DFT results

- CdHgSSe (space group R3m): PET-OMat-S (machine-learned potential) G_Hill 15.69 GPa, isotropic Young's modulus in the Voigt–Reuss–Hill (VRH) scheme 42.29 GPa, C11 72.02 GPa, C12 34.98 GPa, C13 31.43 GPa, C33 77.64 GPa
- Al₂Ir (space group I4₁/amd): GGA-PBEsol N(E) within ~0.2 eV of EF 0.393 states/eV per atom